DFT results

ZnO, Au_Zn center, charge 0, spin 1/2, about Cs symmetry, nucleus: Zn with 4 O at 1.95 to 2.02 Å, 2.97 Å from the atom with the most spin, mean of 2 alike by HSE -> ⁶⁷Zn quadrupolar coupling constant CQ 9.95 MHz, EFG asymmetry parameter η 0.72, atomic spin population (Voronoi partitioning) 0.006 electrons, Ns↑ − Ns↓ in the atom's PAW sphere -0.002 electrons, p-projected spin magnetization within the atom's PAW sphere -0.002 electrons, d-orbital spin population in the atom's PAW sphere 0.005 electrons
[Ir(OH)5(H2O)]- in aqueous media, six-coordinate octahedral, total spin 1/2 by ωB97M-V/SMD//B3LYP-D4 with 12 explicit outer waters -> average total IAO charge on the outer-sphere water molecules -0.39 e
(Zn, Hf)-codoped w-GaN with Zn on 16.7% and Hf on 16.7% of cation sites, 0 GPa, Ga32Zn8Hf8N48 quasirandom supercell, single configuration by GGA-PBEsol (remark: not checked against measurements) -> unit-cell edge length a 3.261 Å, lattice parameter c 5.220 Å
TiTaN2 (I41/amd), Al_i center, ordered phase of the alloy by RPBE on r2SCAN geometries (remark: not checked against measurements) -> heat of solution of Al from bulk aluminum 7.65 eV
reaction Ti(N(CH3)2)2Cl* → Ti(N(CH3)2)2* + Cl* on Si-terminated C49-TiSi2(021) (axes a < c < b) by rev-vdW-DF2 (remark: this method puts whole depositions too far uphill) -> reaction energy E_rxn, non-interacting separate adsorbates -0.03 eV
gas-phase silyl group transfer between SiBr4 and SiH4 producing SiH3SiBr3 and HBr by CCSD(T)//ωB97X-D3(BJ) (remark: not checked against measurements; its basis overbinds saddles with such heavy atoms, so the barrier is probably too low) -> Δ‡H at 298 K (singlet PES, referenced to separated reactants) 255.9 kJ/mol
neutral Li atom interacting with a neutral Ar atom in vacuum, lowest-energy state found, zero impact parameter, as a function of c.m. collision energy by scalar-relativistic CCSD(T) (remark: not checked against measurements) -> minimum interatomic separation R_min in a collision at 1000 eV 0.2378 Å, minimum interatomic separation R_min in a collision at 3000 eV 0.1243 Å
Pt2Al3 (P-3m1), 0.2 at.% excess Al by PBEsol + transition-state theory with r2SCAN vibrations (remark: the same calculation in r2SCAN missed its lab check on diffusion in compounds; a lower path may exist) -> activation energy for net-transport (non-tracer) diffusion of Pt in the basal plane at 300 °C 2.62 eV, common logarithm of the basal-plane net-transport diffusivity (not the tracer value) of platinum in cm²/s at 100 °C -39.5, common logarithm of the basal-plane net-transport diffusivity (not the tracer value) of platinum in cm²/s at 300 °C -27.1, common logarithm of the basal-plane net-transport diffusivity (not the tracer value) of platinum in cm²/s at 400 °C -23.7
clean Mo(110) surface, reaction Hthd → C11H19O2* + H* (by C-H scission; Hthd = 2,2,6,6-tetramethyl-3,5-heptanedione (enol)), at a gas pressure of 10 Pa, in a 1.54 nm² simulation cell by transition-state theory on rev-vdW-DF2//r2SCAN+rVV10 (remark: this method missed its lab check on sticking probabilities; with estimated vibrations) -> decadic logarithm of the rate coefficient in s⁻¹ for reaction out of the adsorbed state at 250 °C 7.7
bare, unpassivated (10-10) AlN, C atom (bonded to H and 2 C, and to Al of the surface) of intact adsorbed MgCp2, adsorbed at an areal density of 1.08/nm² by r2SCAN on r2SCAN+rVV10 geometries (remark: partly dissociated, with a bond stretched by over 18%) -> initial-state Bader charge of C (no core hole) -0.40 e, C Bader charge (core-hole state, incl. hole charge) -1.40 e, extra electrons in the adsorbate's Bader volumes with the core hole relative to the ground state (overestimate of charge transfer) 0.21
CuAu-ordered Ga0.5Al0.5As, C_i center, ordered phase of the alloy by DD-RSH-CAM (remark: a lower state may be missing; a charge may not be stable; this method missed its lab check) -> ε(0/-) − Ev 1.30 eV, Ec − ε(0/-) 0.73 eV, ε(-/2-) − Ev 1.51 eV, Ec − ε(-/2-) 0.52 eV
a 2-atom Sn cluster on TiN(111), with a full layer of NH in the places of the next N, lowest heaped or upright form by r2SCAN+rVV10 (remark: an idealized termination) -> closest Sn···Sn contact within the cluster 2.82 Å, shortest interatomic distance to N in the surface 2.14 Å, total Bader charge of the cluster 1.05 e, net spin magnetization of the cluster by Hirshfeld partitioning 1.9 Bohr magnetons, E_adh, frozen free-cluster reference (positive = bound) 1.25 eV